Relaxed structures from a DFT study of RuO4 adsorbed on GaN(0001), with NH2 on three in four of the top Ga atoms and NH3 on the rest

They can include metastable forms and reference structures, such as a clean host or a free molecule. Learned potentials proposed many of the starting structures, and made any amorphous part.

A slab (Ga48H36N60O4Ru), relaxed in r2SCAN+rVV10 with the first 57 atoms held:
149
Lattice="11.0056 0 0 -5.5028 9.5311 0 0 0 29" pbc="T T F"
H 1.828 0.011 5
H -0.904 1.588 5
H 1.828 3.165 5
H 7.331 3.188 5
H 4.598 4.766 5
H 7.33 6.342 5
H 1.827 6.365 5
H -0.904 7.942 5
H 1.828 9.52 5
N 7.339 0.003 6.02
N 4.586 1.588 5.954
N 10.085 1.588 6.02
N 1.836 3.18 6.02
N 7.339 3.174 6.02
N -0.917 4.766 5.954
N 4.582 4.766 6.02
N -3.667 6.357 6.02
N 1.836 6.351 6.02
N -0.921 7.942 6.02
N 4.586 7.943 5.954
N -3.667 9.528 6.02
Ga 3.708 0.068 6.603
Ga 0.917 1.588 6.64
Ga 6.341 1.589 6.604
Ga 3.708 3.109 6.603
Ga -1.795 3.245 6.604
Ga 0.839 4.766 6.603
Ga 6.42 4.766 6.64
Ga -1.795 6.286 6.603
Ga 3.708 6.422 6.603
Ga 0.917 7.943 6.64
Ga 6.342 7.943 6.603
Ga 3.708 9.463 6.604
N 3.668 0 8.56
N 9.171 0 8.56
N 0.917 1.589 8.56
N 6.42 1.589 8.56
N -1.834 3.177 8.56
N 3.668 3.177 8.56
N 0.917 4.766 8.56
N 6.42 4.766 8.56
N -1.834 6.354 8.56
N 3.668 6.354 8.56
N -4.586 7.943 8.56
N 0.917 7.943 8.56
Ga 1.834 0 9.198
Ga 7.337 0 9.198
Ga -0.917 1.589 9.198
Ga 4.586 1.589 9.198
Ga 1.834 3.177 9.198
Ga 7.337 3.177 9.198
Ga -0.917 4.766 9.198
Ga 4.586 4.766 9.198
Ga -3.668 6.354 9.198
Ga 1.834 6.354 9.198
Ga -0.917 7.943 9.198
Ga 4.586 7.943 9.198
N 1.836 0.002 11.144
N -0.913 1.586 11.136
N 4.587 1.586 11.146
N 1.831 3.172 11.136
N 7.337 3.183 11.138
N -0.92 4.767 11.145
N 4.593 4.765 11.136
N 1.832 6.361 11.136
N 7.334 6.354 11.145
N -0.915 7.94 11.145
N 4.587 7.944 11.146
N 1.829 9.529 11.138
Ga 9.164 0.004 11.782
Ga 0.916 1.586 11.8
Ga 6.427 1.593 11.784
Ga 3.667 3.182 11.776
Ga 9.171 3.169 11.782
Ga 0.922 4.768 11.774
Ga 6.421 4.766 11.805
Ga 3.667 6.348 11.777
Ga -1.84 6.356 11.793
Ga -4.582 7.946 11.792
Ga 0.916 7.944 11.804
Ga -1.833 9.526 11.793
N 9.157 0.005 13.722
N 0.916 1.584 13.738
N 6.432 1.6 13.725
N 3.666 3.185 13.714
N 9.175 3.162 13.722
N 0.925 4.769 13.711
N 6.421 4.767 13.745
N 3.665 6.345 13.715
N -1.845 6.35 13.746
N 0.914 7.944 13.743
N -4.585 7.953 13.745
N -1.826 9.525 13.748
Ga 4.592 1.601 14.293
Ga -0.909 4.753 14.286
Ga 4.57 7.941 14.289
Ga 1.843 0.013 14.403
Ga 7.325 0.003 14.4
Ga 10.093 1.576 14.398
Ga 1.829 3.18 14.373
Ga 7.347 3.188 14.402
Ga 4.585 4.764 14.396
Ga 1.837 6.356 14.393
Ga 7.32 6.355 14.407
Ga -0.91 7.927 14.408
N 7.187 0.073 16.312
N 1.967 0.162 16.304
N 10.117 1.417 16.308
N 4.678 1.69 16.283
N 1.792 3.186 16.289
N 7.492 3.289 16.312
N -0.848 4.669 16.278
N 4.626 4.673 16.31
N 1.905 6.439 16.3
N 7.122 6.41 16.308
N -0.851 7.731 16.31
N 4.461 7.939 16.279
H 1.899 2.197 16.538
H 4.735 2.692 16.549
H 3.565 7.479 16.538
H 5.526 1.173 16.576
H 2.656 3.611 16.616
H -0.009 4.133 16.554
H -1.713 4.199 16.596
H 5.425 5.249 16.588
H -0.777 5.622 16.645
H 1.003 6.818 16.596
H 4.488 8.924 16.592
H 8.043 0.457 16.703
H 3.837 1.289 16.7
H -0.045 1.847 16.676
H 9.378 1.979 16.722
H 7.404 2.361 16.718
H 6.686 3.783 16.686
H 3.837 5.158 16.727
H 1.922 5.514 16.718
H -3.663 7.319 16.697
H 5.244 7.401 16.656
H -1.75 7.497 16.713
H 1.666 8.656 16.68
H -2.842 9.089 16.728
H 1.108 0.085 16.836
H 7.628 5.707 16.834
H -0.464 8.511 16.83
O 2.718 1.932 18.885
O 0.153 2.995 18.929
O 2.355 4.685 18.996
Ru 1.742 3.184 19.465
O 1.751 3.112 21.147

A slab (Ga48H36N60O4Ru), relaxed in r2SCAN+rVV10 with the first 57 atoms held:
149
Lattice="11.0056 0 0 -5.5028 9.5311 0 0 0 29" pbc="T T F"
H 1.828 0.011 5
H -0.904 1.588 5
H 1.828 3.165 5
H 7.331 3.188 5
H 4.598 4.766 5
H 7.33 6.342 5
H 1.827 6.365 5
H -0.904 7.942 5
H 1.828 9.52 5
N 7.339 0.003 6.02
N 4.586 1.588 5.954
N 10.085 1.588 6.02
N 1.836 3.18 6.02
N 7.339 3.174 6.02
N -0.917 4.766 5.954
N 4.582 4.766 6.02
N -3.667 6.357 6.02
N 1.836 6.351 6.02
N -0.921 7.942 6.02
N 4.586 7.943 5.954
N -3.667 9.528 6.02
Ga 3.708 0.068 6.603
Ga 0.917 1.588 6.64
Ga 6.341 1.589 6.604
Ga 3.708 3.109 6.603
Ga -1.795 3.245 6.604
Ga 0.839 4.766 6.603
Ga 6.42 4.766 6.64
Ga -1.795 6.286 6.603
Ga 3.708 6.422 6.603
Ga 0.917 7.943 6.64
Ga 6.342 7.943 6.603
Ga 3.708 9.463 6.604
N 3.668 0 8.56
N 9.171 0 8.56
N 0.917 1.589 8.56
N 6.42 1.589 8.56
N -1.834 3.177 8.56
N 3.668 3.177 8.56
N 0.917 4.766 8.56
N 6.42 4.766 8.56
N -1.834 6.354 8.56
N 3.668 6.354 8.56
N -4.586 7.943 8.56
N 0.917 7.943 8.56
Ga 1.834 0 9.198
Ga 7.337 0 9.198
Ga -0.917 1.589 9.198
Ga 4.586 1.589 9.198
Ga 1.834 3.177 9.198
Ga 7.337 3.177 9.198
Ga -0.917 4.766 9.198
Ga 4.586 4.766 9.198
Ga -3.668 6.354 9.198
Ga 1.834 6.354 9.198
Ga -0.917 7.943 9.198
Ga 4.586 7.943 9.198
N 1.836 0.003 11.145
N -0.912 1.586 11.137
N 4.585 1.586 11.146
N 1.83 3.171 11.136
N 7.337 3.183 11.137
N -0.92 4.766 11.146
N 4.593 4.764 11.136
N 1.831 6.36 11.136
N 7.334 6.354 11.145
N -0.917 7.94 11.144
N 4.588 7.944 11.145
N 1.83 9.529 11.136
Ga 9.165 0.004 11.781
Ga 0.917 1.587 11.804
Ga 6.427 1.593 11.781
Ga 3.665 3.182 11.777
Ga 9.171 3.169 11.783
Ga 0.922 4.765 11.775
Ga 6.421 4.766 11.805
Ga 3.668 6.349 11.774
Ga -1.839 6.356 11.794
Ga -4.581 7.946 11.793
Ga 0.915 7.945 11.8
Ga -1.833 9.526 11.793
N 9.157 0.004 13.722
N 0.917 1.586 13.744
N 6.431 1.599 13.72
N 3.664 3.185 13.714
N 9.175 3.161 13.724
N 0.926 4.765 13.713
N 6.422 4.768 13.744
N 3.667 6.346 13.711
N -1.844 6.351 13.749
N 0.913 7.946 13.738
N -4.584 7.953 13.747
N -1.825 9.525 13.747
Ga 4.593 1.603 14.289
Ga -0.909 4.753 14.291
Ga 4.571 7.941 14.287
Ga 1.844 0.014 14.407
Ga 7.324 0.003 14.395
Ga 10.093 1.575 14.4
Ga 1.834 3.179 14.391
Ga 7.345 3.187 14.399
Ga 4.585 4.763 14.394
Ga 1.839 6.359 14.374
Ga 7.32 6.356 14.41
Ga -0.909 7.928 14.409
N 7.175 0.075 16.303
N 1.985 0.162 16.308
N 10.106 1.404 16.312
N 4.649 1.697 16.279
N 1.745 3.188 16.304
N 7.475 3.273 16.311
N -0.876 4.64 16.281
N 4.606 4.666 16.304
N 1.863 6.393 16.29
N 7.116 6.402 16.31
N -0.852 7.732 16.313
N 4.458 7.937 16.279
H 4.692 2.703 16.54
H 0.95 6.79 16.538
H 3.57 7.481 16.549
H 5.492 1.185 16.589
H 1.841 2.209 16.588
H -0.037 4.099 16.559
H -1.747 4.165 16.576
H 5.396 5.242 16.604
H 1.801 5.433 16.621
H 4.487 8.923 16.59
H 8.034 0.427 16.715
H 3.793 1.284 16.657
H -0.067 1.853 16.684
H 9.349 1.95 16.714
H 7.372 2.34 16.703
H 2.565 3.629 16.71
H 6.67 3.771 16.681
H 3.807 5.151 16.702
H -0.81 5.576 16.684
H -3.662 7.3 16.717
H 5.239 7.396 16.659
H -1.743 7.457 16.707
H 1.596 8.67 16.688
H -2.842 9.05 16.703
H 1.121 0.075 16.832
H 7.602 5.684 16.835
H -0.495 8.513 16.851
O 0.884 5.256 18.882
O 3.494 6.219 18.937
O 1.355 7.991 18.986
Ru 1.908 6.468 19.461
O 1.888 6.4 21.143

A slab (Ga48H36N60O4Ru), relaxed in r2SCAN+rVV10 with the first 57 atoms held:
149
Lattice="11.0056 0 0 -5.5028 9.5311 0 0 0 29" pbc="T T F"
H 1.828 0.011 5
H -0.904 1.588 5
H 1.828 3.165 5
H 7.331 3.188 5
H 4.598 4.766 5
H 7.33 6.342 5
H 1.827 6.365 5
H -0.904 7.942 5
H 1.828 9.52 5
N 7.339 0.003 6.02
N 4.586 1.588 5.954
N 10.085 1.588 6.02
N 1.836 3.18 6.02
N 7.339 3.174 6.02
N -0.917 4.766 5.954
N 4.582 4.766 6.02
N -3.667 6.357 6.02
N 1.836 6.351 6.02
N -0.921 7.942 6.02
N 4.586 7.943 5.954
N -3.667 9.528 6.02
Ga 3.708 0.068 6.603
Ga 0.917 1.588 6.64
Ga 6.341 1.589 6.604
Ga 3.708 3.109 6.603
Ga -1.795 3.245 6.604
Ga 0.839 4.766 6.603
Ga 6.42 4.766 6.64
Ga -1.795 6.286 6.603
Ga 3.708 6.422 6.603
Ga 0.917 7.943 6.64
Ga 6.342 7.943 6.603
Ga 3.708 9.463 6.604
N 3.668 0 8.56
N 9.171 0 8.56
N 0.917 1.589 8.56
N 6.42 1.589 8.56
N -1.834 3.177 8.56
N 3.668 3.177 8.56
N 0.917 4.766 8.56
N 6.42 4.766 8.56
N -1.834 6.354 8.56
N 3.668 6.354 8.56
N -4.586 7.943 8.56
N 0.917 7.943 8.56
Ga 1.834 0 9.198
Ga 7.337 0 9.198
Ga -0.917 1.589 9.198
Ga 4.586 1.589 9.198
Ga 1.834 3.177 9.198
Ga 7.337 3.177 9.198
Ga -0.917 4.766 9.198
Ga 4.586 4.766 9.198
Ga -3.668 6.354 9.198
Ga 1.834 6.354 9.198
Ga -0.917 7.943 9.198
Ga 4.586 7.943 9.198
N 1.835 0.003 11.145
N -0.912 1.585 11.138
N 4.585 1.586 11.146
N 1.83 3.172 11.137
N 7.338 3.182 11.136
N -0.918 4.767 11.145
N 4.591 4.765 11.136
N 1.831 6.36 11.137
N 7.334 6.355 11.144
N -0.915 7.941 11.144
N 4.587 7.945 11.146
N 1.83 9.528 11.138
Ga 9.164 0.004 11.784
Ga 0.917 1.587 11.806
Ga 6.426 1.591 11.78
Ga 3.664 3.181 11.775
Ga 9.173 3.169 11.78
Ga 0.923 4.767 11.779
Ga 6.421 4.766 11.798
Ga -1.838 6.356 11.791
Ga 3.666 6.351 11.776
Ga -4.582 7.947 11.792
Ga 0.916 7.944 11.805
Ga -1.834 9.526 11.794
N 9.156 0.004 13.726
N 0.917 1.587 13.745
N 6.431 1.597 13.72
N 3.662 3.184 13.714
N 9.177 3.163 13.72
N 0.926 4.767 13.717
N 6.422 4.766 13.735
N -1.843 6.349 13.744
N 3.663 6.349 13.714
N 0.914 7.944 13.744
N -4.585 7.954 13.746
N -1.826 9.525 13.748
Ga 4.592 1.603 14.29
Ga -0.909 4.754 14.292
Ga 4.572 7.941 14.295
Ga 1.844 0.014 14.409
Ga 7.322 0.002 14.401
Ga 10.093 1.577 14.401
Ga 1.832 3.179 14.396
Ga 7.349 3.186 14.386
Ga 4.583 4.762 14.376
Ga 1.835 6.356 14.395
Ga 7.321 6.355 14.395
Ga -0.911 7.927 14.409
N 7.169 0.076 16.312
N 1.981 0.164 16.311
N 10.098 1.425 16.313
N 4.641 1.692 16.282
N 1.74 3.202 16.307
N 7.458 3.279 16.298
N -0.854 4.662 16.283
N 4.63 4.719 16.29
N 1.901 6.436 16.305
N 7.137 6.387 16.297
N -0.855 7.729 16.309
N 4.45 7.96 16.286
H -0.007 4.12 16.545
H 5.428 5.315 16.534
H 3.554 7.502 16.545
H 5.479 1.172 16.595
H 1.85 2.227 16.597
H 4.695 2.685 16.566
H 6.635 3.774 16.63
H -1.715 4.196 16.609
H 1.001 6.829 16.592
H 4.469 8.95 16.587
H 8.019 0.462 16.714
H 3.781 1.28 16.653
H -0.075 1.874 16.685
H 9.341 1.979 16.705
H 7.343 2.353 16.703
H 2.558 3.657 16.704
H 3.837 5.211 16.694
H 1.885 5.503 16.708
H -0.779 5.61 16.662
H -3.694 7.301 16.698
H 5.218 7.434 16.705
H -1.747 7.472 16.713
H 1.642 8.662 16.686
H -2.863 9.041 16.716
H 1.113 0.102 16.831
H 7.691 5.711 16.809
H -0.484 8.513 16.834
O 5.712 3.486 18.892
O 5.412 6.211 19.022
O 7.937 5.097 19.066
Ru 6.333 4.903 19.565
O 6.262 4.816 21.246

A slab (Ga48H36N60O4Ru), relaxed in r2SCAN+rVV10 with the first 57 atoms held:
149
Lattice="11.0056 0 0 -5.5028 9.5311 0 0 0 29" pbc="T T F"
H 1.828 0.011 5
H -0.904 1.588 5
H 1.828 3.165 5
H 7.331 3.188 5
H 4.598 4.766 5
H 7.33 6.342 5
H 1.827 6.365 5
H -0.904 7.942 5
H 1.828 9.52 5
N 7.339 0.003 6.02
N 4.586 1.588 5.954
N 10.085 1.588 6.02
N 1.836 3.18 6.02
N 7.339 3.174 6.02
N -0.917 4.766 5.954
N 4.582 4.766 6.02
N -3.667 6.357 6.02
N 1.836 6.351 6.02
N -0.921 7.942 6.02
N 4.586 7.943 5.954
N -3.667 9.528 6.02
Ga 3.708 0.068 6.603
Ga 0.917 1.588 6.64
Ga 6.341 1.589 6.604
Ga 3.708 3.109 6.603
Ga -1.795 3.245 6.604
Ga 0.839 4.766 6.603
Ga 6.42 4.766 6.64
Ga -1.795 6.286 6.603
Ga 3.708 6.422 6.603
Ga 0.917 7.943 6.64
Ga 6.342 7.943 6.603
Ga 3.708 9.463 6.604
N 3.668 0 8.56
N 9.171 0 8.56
N 0.917 1.589 8.56
N 6.42 1.589 8.56
N -1.834 3.177 8.56
N 3.668 3.177 8.56
N 0.917 4.766 8.56
N 6.42 4.766 8.56
N -1.834 6.354 8.56
N 3.668 6.354 8.56
N -4.586 7.943 8.56
N 0.917 7.943 8.56
Ga 1.834 0 9.198
Ga 7.337 0 9.198
Ga -0.917 1.589 9.198
Ga 4.586 1.589 9.198
Ga 1.834 3.177 9.198
Ga 7.337 3.177 9.198
Ga -0.917 4.766 9.198
Ga 4.586 4.766 9.198
Ga -3.668 6.354 9.198
Ga 1.834 6.354 9.198
Ga -0.917 7.943 9.198
Ga 4.586 7.943 9.198
N 1.835 0.003 11.144
N 7.333 -0.001 11.136
N -0.912 1.586 11.138
N 4.587 1.588 11.146
N 1.831 3.171 11.137
N 7.337 3.183 11.138
N -0.919 4.765 11.145
N 4.593 4.765 11.137
N 1.833 6.359 11.135
N 7.333 6.354 11.144
N -0.916 7.941 11.144
N 4.588 7.945 11.147
Ga 9.165 0.005 11.783
Ga 0.917 1.587 11.806
Ga 6.427 1.593 11.784
Ga 3.665 3.182 11.779
Ga 9.171 3.169 11.784
Ga 0.922 4.765 11.776
Ga 6.422 4.766 11.806
Ga 3.668 6.349 11.776
Ga -1.84 6.354 11.789
Ga -4.581 7.946 11.794
Ga 0.919 7.945 11.796
Ga -1.835 9.529 11.79
N 9.156 0.005 13.725
N 0.918 1.584 13.745
N 6.431 1.598 13.726
N 3.663 3.186 13.716
N 9.175 3.162 13.724
N 0.925 4.764 13.713
N 6.423 4.768 13.745
N -1.845 6.347 13.741
N 3.665 6.346 13.713
N 0.92 7.944 13.732
N -4.584 7.952 13.749
N -1.827 9.527 13.743
Ga 4.591 1.603 14.293
Ga -0.909 4.754 14.292
Ga 4.571 7.941 14.29
Ga 1.846 0.012 14.412
Ga 7.323 0.002 14.4
Ga 10.094 1.576 14.401
Ga 1.832 3.178 14.396
Ga 7.346 3.187 14.402
Ga 4.586 4.764 14.395
Ga 1.837 6.354 14.38
Ga 7.322 6.355 14.412
Ga -0.907 7.926 14.378
N 7.18 0.069 16.314
N 1.966 0.171 16.311
N 10.101 1.413 16.313
N 4.645 1.714 16.284
N 1.73 3.202 16.306
N 7.483 3.273 16.313
N -0.868 4.646 16.282
N 4.618 4.678 16.306
N 1.873 6.42 16.292
N 7.134 6.417 16.313
N -0.835 7.775 16.282
N 4.457 7.942 16.282
H 4.69 2.722 16.536
H -0.018 4.107 16.542
H 3.567 7.483 16.549
H 5.486 1.209 16.607
H 1.836 2.225 16.592
H -1.731 4.16 16.584
H 5.41 5.257 16.593
H 0.985 6.842 16.573
H 4.481 8.928 16.592
H 8.034 0.446 16.715
H 3.796 1.305 16.68
H -0.075 1.866 16.685
H 9.341 1.963 16.707
H 7.363 2.345 16.711
H 2.548 3.652 16.706
H 6.696 3.794 16.688
H 3.816 5.16 16.704
H 1.835 5.489 16.698
H -0.812 5.574 16.699
H -3.662 7.331 16.697
H 5.243 7.408 16.662
H -1.734 7.523 16.676
H -0.515 8.621 16.74
H 1.64 8.658 16.694
H 1.095 0.114 16.827
H -2.867 9.092 16.761
H 7.646 5.727 16.852
O -1.307 9.152 18.935
O -1.287 6.381 19.02
O 1.096 7.786 18.983
Ru -0.499 7.787 19.531
O -0.504 7.839 21.214
